[r2SCAN+U] RbBe2PuCl8 (space group R-3): net magnetization = 0.4 μ_B/atom